Compound	Space group	System	Method	Remark	Result
half-Heusler TiIrAs	F-43m	-	DFT (PBEsol)	doubtful	total (electronic + ionic) dielectric constant 26.0
BaSrTe2	P4/mmm, No. 123	ε_[001] = +1%, uniaxial	hybrid DFT (HSE06)	-	calculated direct gap Eg,dir 2.423 eV
Pb3SnS4	R-3m, No. 166	at a pressure of 4 GPa	hybrid DFT (HSE06)	-	cell volume per atom 24.5 Å³/atom
Co3N (tricobalt nitride)	P6322, No. 182	-2.25% (11-20) biaxial strain	DFT (PBEsol)	-	net magnetic moment μ 0.59 μB per atom
NaScSTe	Cc, No. 9	-	PET-MAD-S 1.6+D3(BJ) (machine-learned potential)	-	G_VRH 23.20 GPa; isotropic Young's modulus in the Voigt–Reuss–Hill (VRH) scheme 56.84 GPa; Poisson's ratio (Voigt–Reuss–Hill average) 0.225; isotropic aggregate VP 4.138 km s⁻¹; S-wave velocity of the polycrystalline material 2.465 km s⁻¹; ΘD (elastic) 278.8 K
PdPt2Pb2	R-3m	-	hybrid DFT (HSE06)	-	frequency of the lowest Γ-point optical mode (negative values denote imaginary frequencies) 72.41 cm^-1
Mg3CuAg2	P4/mmm, No. 123	-	hybrid DFT (HSE06)	-	ΔHf -0.18 eV atom⁻¹
IrAlO4	Cmmm, No. 65	-	DFT (r2SCAN)	-	lattice constant a 6.223 Å; lattice parameter b 6.293 Å; c-axis lattice parameter 3.011 Å; density ρ 7.976 g/cm³; average nearest-neighbor distance 1.910 Å